{"compound": "HfCl4 on the 0.25 ML fcc-O (2×2) precovered Ir(111) surface", "system": "undissociated, 0.98 molecules/nm²", "method": "r2SCAN+rVV10", "shortest adsorbate–surface Cl–Ir distance [Å]": 2.44, "shortest adsorbate–surface Hf–O distance [Å]": 2.12, "largest Δd(Hf-Cl) on adsorption [Å]": 0.240}
{"compound": "AlMe2Cl on clean IrO2(110)", "system": "undissociated, 0.83 molecules/nm²", "method": "r2SCAN+rVV10", "remark": "the thin slab distorts; at best metastable, as a reacted form is lower in r2SCAN+rVV10", "shortest adsorbate–surface Cl–Ir distance [Å]": 2.34, "shortest adsorbate–surface Al–O distance [Å]": 1.81, "largest Δd(Al-Cl) on adsorption [Å]": 0.298}